DFT results

Compound	Space group	Method	Remark	Alloy formation enthalpy from the I$\bar{4}$3m parent compounds Ca$_4$Sc$_6$O$_{13}$ and Ca$_4$Ga$_6$O$_{13}$ [meV per atom]
Ca$_4$ScGa$_5$O$_{13}$	I$\bar{4}$, No. 82	DFT-PBEsol	doubtful: the cell and its end members may not have kept one structure	-5.017
Ca$_4$Sc$_2$Ga$_4$O$_{13}$	I$\bar{4}$2m, No. 121	CAM-B3LYP	doubtful: it includes the strain energy of another functional's geometry	4.368